Calculated properties

When heazlewoodite-type Ni3Se2 is calculated with CHGNet 0.3.0 (machine-learned potential) (remark: without LO-TO splitting), the highest-frequency Γ mode without LO–TO splitting is 197 cm^-1.